HgI (mercurous iodide) (I4/mmm), -1% isotropic strain within the (001) plane / r2SCAN+D3(BJ) / strain energy E_s 0.693 meV/atom / direction-averaged in-plane stress σ_ip (positive for tension) -0.297 GPa
Ir7Ru (Fm-3m) / GGA-PBEsol / calculated bandgap 0.00 eV
C4O2S4 (P2_1/c), under 1 GPa / HISS / calculated minimum direct band gap 3.889 eV / directional harmonic mean hole mass ⟨1/m_h*⟩⁻¹ 3.266 mₑ
CuPtZr4 (I422), (100) in-plane biaxial strain of +2%, no out-of-plane cell relaxation / r2SCAN meta-GGA / average nearest-neighbour interatomic distance 2.803 Å / minimum first-shell distance around Cu 2.695 Å / first-shell Cu bond distance (max.) 2.886 Å
C16H6S6 (C2/c), at 1.5 GPa / r2SCAN+D3(BJ) / first-shell H bond distance (max.) 1.081 Å / relative change in volume ΔV/V_0 -7.896 %
CoTa7 (Im-3m) / r2SCAN meta-GGA / density 16.18 g/cm3 / average nearest-neighbour interatomic distance 2.806 Å / unit-cell edge length a 6.480 Å / mean distance between the tantalum site and the 8 closest atoms 2.806 Å
FeMnRb2C6N6 (Fm-3m), +1% uniaxial strain parallel to [111] / AM05 / density of states within about 0.4 eV of the Fermi energy 0.269 states/eV per atom / spin polarization around the Fermi energy -88.76 % / highest spin magnetic moment among all atomic sites 0.871 Bohr magnetons
AlNi2Mg (P4/mmm) / r2SCAN meta-GGA / single-crystal elastic constant C13 111.6 GPa / single-crystal elastic constant C33 135.6 GPa / single-crystal elastic constant C44 103.0 GPa / Poisson's ratio (Voigt–Reuss–Hill average) 0.304 / longitudinal acoustic velocity (polycrystalline average) 6.006 km s⁻¹ / transverse elastic wave velocity in the polycrystal 3.186 km s⁻¹